Computed values

Ir$_{2}$RhZn$_{8}$ (Immm); r2SCAN meta-GGA; plasma frequency: 4.53 eV; rms Fermi velocity: 6.31 ×10⁵ m/s; resistivity times mean free path: 15.9 ×10⁻¹⁶ Ω m²; lowest plasma frequency: 3.02 eV; highest plasma frequency: 6.07 eV; resistivity times mean free path along best axis: 8.58 ×10⁻¹⁶ Ω m²
Co3GeSe5 (P2/m); r2SCAN meta-GGA; plasma frequency: 1.83 eV; rms Fermi velocity: 2.96 ×10⁵ m/s; resistivity times mean free path: 47.7 ×10⁻¹⁶ Ω m²; lowest plasma frequency: 1.26 eV; highest plasma frequency: 2.29 eV; resistivity times mean free path along best axis: 31.7 ×10⁻¹⁶ Ω m²
Ba$_{2}$Ga$_{3}$Pd$_{2}$ (C2/m); r2SCAN meta-GGA; plasma frequency: 3.49 eV; rms Fermi velocity: 4.60 ×10⁵ m/s; resistivity times mean free path: 20.5 ×10⁻¹⁶ Ω m²; lowest plasma frequency: 2.95 eV; highest plasma frequency: 4.30 eV; resistivity times mean free path along best axis: 15.0 ×10⁻¹⁶ Ω m²
Ag$_{2}$AuBa$_{6}$O (P2$_{1}$/c); r2SCAN meta-GGA; plasma frequency: 1.71 eV; rms Fermi velocity: 2.63 ×10⁵ m/s; resistivity times mean free path: 47.1 ×10⁻¹⁶ Ω m²; lowest plasma frequency: 1.46 eV; highest plasma frequency: 1.89 eV; resistivity times mean free path along best axis: 39.4 ×10⁻¹⁶ Ω m²
Cu$_{4}$PdYb (F-43m); r2SCAN meta-GGA; plasma frequency: 4.05 eV; rms Fermi velocity: 4.47 ×10⁵ m/s; resistivity times mean free path: 13.9 ×10⁻¹⁶ Ω m²
Pd5Pt4Ga4 (I4/m); r2SCAN meta-GGA; plasma frequency: 4.44 eV; rms Fermi velocity: 5.56 ×10⁵ m/s; resistivity times mean free path: 15.4 ×10⁻¹⁶ Ω m²; lowest plasma frequency: 4.38 eV; highest plasma frequency: 4.55 eV; resistivity times mean free path along best axis: 13.6 ×10⁻¹⁶ Ω m²
Pd$_{4}$Sn$_{4}$Y$_{3}$ (Immm); r2SCAN meta-GGA; plasma frequency: 2.99 eV; rms Fermi velocity: 3.43 ×10⁵ m/s; resistivity times mean free path: 20.8 ×10⁻¹⁶ Ω m²; lowest plasma frequency: 2.87 eV; highest plasma frequency: 3.19 eV; resistivity times mean free path along best axis: 19.3 ×10⁻¹⁶ Ω m²
B$_{4}$MnV (I-4m2); r2SCAN meta-GGA; plasma frequency: 2.73 eV; rms Fermi velocity: 2.36 ×10⁵ m/s; resistivity times mean free path: 16.7 ×10⁻¹⁶ Ω m²; lowest plasma frequency: 2.01 eV; highest plasma frequency: 3.03 eV; resistivity times mean free path along best axis: 13.9 ×10⁻¹⁶ Ω m²
AsCu$_{3}$O$_{4}$ (I-42m); r2SCAN meta-GGA; plasma frequency: 0.98 eV; rms Fermi velocity: 1.28 ×10⁵ m/s; resistivity times mean free path: 88.7 ×10⁻¹⁶ Ω m²; lowest plasma frequency: 0.90 eV; highest plasma frequency: 1.02 eV; resistivity times mean free path along best axis: 77.4 ×10⁻¹⁶ Ω m²
BiPt4Te8 (R-3m); r2SCAN+rVV10; plasma frequency: 3.02 eV; rms Fermi velocity: 5.49 ×10⁵ m/s; resistivity times mean free path: 34.1 ×10⁻¹⁶ Ω m²; lowest plasma frequency: 2.81 eV; highest plasma frequency: 3.41 eV; resistivity times mean free path along best axis: 28.7 ×10⁻¹⁶ Ω m²
Hf$_{3}$N$_{8}$TiZr$_{3}$ (R-3m); r2SCAN meta-GGA; plasma frequency: 5.40 eV; rms Fermi velocity: 7.55 ×10⁵ m/s; resistivity times mean free path: 13.7 ×10⁻¹⁶ Ω m²
CaMgSn (Pnma); r2SCAN meta-GGA; plasma frequency: 0.44 eV; rms Fermi velocity: 2.47 ×10⁵ m/s; resistivity times mean free path: 681 ×10⁻¹⁶ Ω m²; lowest plasma frequency: 0.35 eV; highest plasma frequency: 0.50 eV; resistivity times mean free path along best axis: 579 ×10⁻¹⁶ Ω m²
Ag$_{7}$BaZn$_{5}$ (Imm2); r2SCAN meta-GGA; plasma frequency: 5.28 eV; rms Fermi velocity: 7.60 ×10⁵ m/s; resistivity times mean free path: 14.2 ×10⁻¹⁶ Ω m²; lowest plasma frequency: 5.07 eV; highest plasma frequency: 5.63 eV; resistivity times mean free path along best axis: 12.6 ×10⁻¹⁶ Ω m²
La$_{2}$Rh$_{5}$Sb$_{2}$ (P4/mmm); r2SCAN meta-GGA; plasma frequency: 3.18 eV; rms Fermi velocity: 4.52 ×10⁵ m/s; resistivity times mean free path: 24.7 ×10⁻¹⁶ Ω m²; lowest plasma frequency: 3.15 eV; highest plasma frequency: 3.23 eV; resistivity times mean free path along best axis: 23.8 ×10⁻¹⁶ Ω m²
BBaGa$_{2}$Ru$_{2}$ (P4/mmm); r2SCAN meta-GGA; plasma frequency: 3.72 eV; rms Fermi velocity: 4.52 ×10⁵ m/s; resistivity times mean free path: 16.9 ×10⁻¹⁶ Ω m²; lowest plasma frequency: 3.66 eV; highest plasma frequency: 3.85 eV; resistivity times mean free path along best axis: 16.4 ×10⁻¹⁶ Ω m²
Sc3Ni2PdSn3 (P-62m); r2SCAN meta-GGA; plasma frequency: 2.86 eV; rms Fermi velocity: 4.21 ×10⁵ m/s; resistivity times mean free path: 27.4 ×10⁻¹⁶ Ω m²; lowest plasma frequency: 0.93 eV; highest plasma frequency: 4.78 eV; resistivity times mean free path along best axis: 10.3 ×10⁻¹⁶ Ω m²
CaLaZnAl (F-43m); r2SCAN meta-GGA; plasma frequency: 3.54 eV; rms Fermi velocity: 5.51 ×10⁵ m/s; resistivity times mean free path: 23.0 ×10⁻¹⁶ Ω m²
BaIrSn (P2$_{1}$/c); r2SCAN meta-GGA; plasma frequency: 1.90 eV; rms Fermi velocity: 2.88 ×10⁵ m/s; resistivity times mean free path: 42.0 ×10⁻¹⁶ Ω m²; lowest plasma frequency: 1.52 eV; highest plasma frequency: 2.22 eV; resistivity times mean free path along best axis: 32.3 ×10⁻¹⁶ Ω m²
In2SbTe (P4/mmm); r2SCAN+rVV10; plasma frequency: 6.04 eV; rms Fermi velocity: 11.2 ×10⁵ m/s; resistivity times mean free path: 16.2 ×10⁻¹⁶ Ω m²; lowest plasma frequency: 5.82 eV; highest plasma frequency: 6.15 eV; resistivity times mean free path along best axis: 15.3 ×10⁻¹⁶ Ω m²
Ge$_{2}$Hf$_{2}$Rh (C2/m); r2SCAN meta-GGA; plasma frequency: 3.00 eV; rms Fermi velocity: 4.14 ×10⁵ m/s; resistivity times mean free path: 23.8 ×10⁻¹⁶ Ω m²; lowest plasma frequency: 2.61 eV; highest plasma frequency: 3.55 eV; resistivity times mean free path along best axis: 17.8 ×10⁻¹⁶ Ω m²
Au$_{4}$La$_{2}$SbSn (P-3m1); r2SCAN meta-GGA; plasma frequency: 3.54 eV; rms Fermi velocity: 5.57 ×10⁵ m/s; resistivity times mean free path: 23.1 ×10⁻¹⁶ Ω m²; lowest plasma frequency: 2.86 eV; highest plasma frequency: 3.84 eV; resistivity times mean free path along best axis: 19.7 ×10⁻¹⁶ Ω m²
MoZnAl2 (I4/mmm); r2SCAN meta-GGA; plasma frequency: 2.05 eV; rms Fermi velocity: 5.82 ×10⁵ m/s; resistivity times mean free path: 68.6 ×10⁻¹⁶ Ω m²; lowest plasma frequency: 2.02 eV; highest plasma frequency: 2.07 eV; resistivity times mean free path along best axis: 66.0 ×10⁻¹⁶ Ω m²
CeRh$_{2}$Si$_{2}$ (I4/mmm); r2SCAN meta-GGA; plasma frequency: 2.27 eV; rms Fermi velocity: 2.21 ×10⁵ m/s; resistivity times mean free path: 24.4 ×10⁻¹⁶ Ω m²; lowest plasma frequency: 2.18 eV; highest plasma frequency: 2.45 eV; resistivity times mean free path along best axis: 23.5 ×10⁻¹⁶ Ω m²
AsPd$_{4}$ (P-42$_{1}$c); r2SCAN meta-GGA; plasma frequency: 3.41 eV; rms Fermi velocity: 3.78 ×10⁵ m/s; resistivity times mean free path: 17.0 ×10⁻¹⁶ Ω m²; lowest plasma frequency: 2.38 eV; highest plasma frequency: 3.82 eV; resistivity times mean free path along best axis: 14.0 ×10⁻¹⁶ Ω m²
Sc5CSe5 (C2/m); r2SCAN meta-GGA; plasma frequency: 2.55 eV; rms Fermi velocity: 4.45 ×10⁵ m/s; resistivity times mean free path: 34.8 ×10⁻¹⁶ Ω m²; lowest plasma frequency: 2.20 eV; highest plasma frequency: 3.01 eV; resistivity times mean free path along best axis: 26.9 ×10⁻¹⁶ Ω m²
NiRh5Zn2B2 (P4/mbm); r2SCAN meta-GGA; plasma frequency: 4.15 eV; rms Fermi velocity: 4.69 ×10⁵ m/s; resistivity times mean free path: 14.8 ×10⁻¹⁶ Ω m²; lowest plasma frequency: 2.54 eV; highest plasma frequency: 6.22 eV; resistivity times mean free path along best axis: 7.02 ×10⁻¹⁶ Ω m²
Al$_{3}$C$_{4}$U$_{2}$ (P6$_{3}$/mmc); r2SCAN meta-GGA; plasma frequency: 1.44 eV; rms Fermi velocity: 1.14 ×10⁵ m/s; resistivity times mean free path: 31.0 ×10⁻¹⁶ Ω m²; lowest plasma frequency: 0.43 eV; highest plasma frequency: 1.74 eV; resistivity times mean free path along best axis: 21.4 ×10⁻¹⁶ Ω m²
AuCuNiZn (Pmmm); r2SCAN meta-GGA; plasma frequency: 5.36 eV; rms Fermi velocity: 7.75 ×10⁵ m/s; resistivity times mean free path: 14.1 ×10⁻¹⁶ Ω m²; lowest plasma frequency: 4.12 eV; highest plasma frequency: 6.07 eV; resistivity times mean free path along best axis: 10.9 ×10⁻¹⁶ Ω m²
NdAu2Ge2 (I4/mmm); r2SCAN meta-GGA; plasma frequency: 5.20 eV; rms Fermi velocity: 9.29 ×10⁵ m/s; resistivity times mean free path: 17.2 ×10⁻¹⁶ Ω m²; lowest plasma frequency: 5.04 eV; highest plasma frequency: 5.52 eV; resistivity times mean free path along best axis: 15.0 ×10⁻¹⁶ Ω m²
Ru$_{5}$Ti$_{4}$Y (P4/mmm); r2SCAN meta-GGA; plasma frequency: 4.14 eV; rms Fermi velocity: 6.16 ×10⁵ m/s; resistivity times mean free path: 18.9 ×10⁻¹⁶ Ω m²; lowest plasma frequency: 3.27 eV; highest plasma frequency: 4.52 eV; resistivity times mean free path along best axis: 16.4 ×10⁻¹⁶ Ω m²
Sc3AgC (Imma); r2SCAN meta-GGA; plasma frequency: 2.23 eV; rms Fermi velocity: 1.90 ×10⁵ m/s; resistivity times mean free path: 23.7 ×10⁻¹⁶ Ω m²; lowest plasma frequency: 1.80 eV; highest plasma frequency: 2.63 eV; resistivity times mean free path along best axis: 17.9 ×10⁻¹⁶ Ω m²
Mo$_{3}$Nb$_{4}$Ti$_{2}$ (P-3m1); r2SCAN meta-GGA; plasma frequency: 4.75 eV; rms Fermi velocity: 3.41 ×10⁵ m/s; resistivity times mean free path: 8.24 ×10⁻¹⁶ Ω m²; lowest plasma frequency: 4.71 eV; highest plasma frequency: 4.77 eV; resistivity times mean free path along best axis: 8.02 ×10⁻¹⁶ Ω m²